Computed values

Q: What does ωB97M-V/SMD//B3LYP-D4 give for the transition state in the aqueous cleavage of the Ge-Si bond of GeH3-SiH3 (a cluster model of SiGe) by HF with H3O⁺ (3 further explicit waters, etchant at 1 mol/L, its parts already together, direct path with no adduct; at this point: Ge-F forms, Ge-Si breaks and 3 H transfers)?
A: The Ge-Si Wiberg bond order (bond to the leaving group) is 0.31, the IAO charge on the central Ge atom is 0.73 e, the charge of the departing Si atom in the intrinsic atomic orbital basis is 0.02 e and the Wiberg index of the developing Ge···F bond is 0.42.